DFT results

PET-OMAD-S (machine-learned potential) predicts that Ge3SnS2Te2 (P4/mmm, no. 123) (at 0.5 GPa) has an atomic volume of 24 Å^3/atom.

Experiment gives unstrained Cu3SbS4 (famatinite, I-42m) a band gap of 0.74 eV (298 K). DFT-PBEsol gives famatinite (Cu3SbS4) ((001) biaxial strain, ε = +2%) a theoretical band gap E_g of 0.0 eV.

In the lab, SrSe (Fm-3m) shows a melting point of 1873 K (phase diagram). DFT-r2SCAN gives B1 SrSe a melting temperature T_m of 2536 K.

As measured, unstrained ZnS (21R, R3m) has a = 3.82, c = 65.52 Å. As measured, unstrained ZnS (phase not stated) has a density of 4.09 g/cm³ (300 K). DFT-PBEsol predicts that 24R-ZnS (+2% [0001] uniaxial strain) has a length of lattice vector a of 3.770 angstrom, a c of 75.81 angstrom, a D_calc of 4.162 g cm⁻³, a ⟨d_NN⟩ of 2.325 angstrom, a shortest S–neighbor distance in the first coordination shell of 2.325 angstrom and a maximum first-shell S–neighbour separation r_max of 2.344 angstrom.

DFT-PBEsol predicts that GeSi2N4 (P21/m, no. 11) ((010) biaxial strain, ε = -1%) has a harmonic average of the effective mass of holes over crystal directions of 1.066 m₀.

MACE-MPA-0 (machine-learned potential) predicts that Cd2ZnTe3 (I-4m2, no. 119) ((001) biaxial strain, ε = -1%) has an atomic volume of 34 Å^3/atom.

rev-vdW-DF2 predicts that GeMo2SnTe6 (R3) (-0.5% biaxial strain in the (0001) plane) has a N(E) within ~0.2 eV of E_F of 0.474 states/eV per atom, a spin polarization around the Fermi energy of 72.98 %, a maximum spin magnetic moment on a single atom of 1.872 μB, a strain energy per atom of 0.393 meV/atom and an average in-plane stress (σ_xx + σ_yy)/2 (tensile > 0) of -0.362 GPa.

DFT-PBE gives Fe4Zr4Ge7 (Fmmm) a length of lattice vector a of 5.173 angstrom, a lattice parameter b of 19.02 angstrom and a c of 19.02 angstrom.